| compound | space group | method | result |
|---|---|---|---|
| CsPt5GaTe2 | P4/mmm | r²SCAN+rVV10 | ρ 12.07 g/cm³; cohesive energy of the solid 4.87 eV per atom; DOS at the Fermi level 0.576 per eV per atom |
| (110) LiAlSi2N4 surface | I-4 | r²SCAN | E_surf 3.1 J m-2 |
| CsTlSnCl6 | F-43m | mBJ | theoretical minimum direct gap minus fundamental gap with the modified Becke–Johnson potential 0.23 eV |
| Si in Ge(001) (strain +2%, Δμ_I = −0.03 eV) | - | r²SCAN | surface energy (E_surf) 0.311 J m-2; critical Δμ for surface clearing -0.840 eV; surface stress (mean) -0.482 N/m; phase-boundary distance 0.71 eV; energy change on segregation -0.117 eV |
| ErCr4Ga4Al4 | I4/mmm | r²SCAN | cell volume per atom 16 Å³ per atom |
| PbTi2SnO6 | P-1 | HSE06 | theoretical Eg (direct) 2.74 eV |
| ZnPtF6 | R-3 | r²SCAN | theoretical Eg (direct) 2.71 eV |
| Pb2CoNbO6 | I4mm | r²SCAN+U | cell volume per atom 14 Å³ per atom |